GaVO4 (gallium vanadate) (space group Cmcm, no. 63) / HSE06 / calculated direct gap E_g,dir 4.952 eV / directionally averaged hole effective mass (harmonic mean) 1.773 m_e
Sr2Pb3O8 (space group C2/m) / HSE06 / calculated direct gap E_g,dir 2.725 eV